| formula | space group | functional | net spin moment [μB per atom] |
|---|---|---|---|
| La₂ScFeO₆ | No. 148 | GGA-PBE | 0.5 |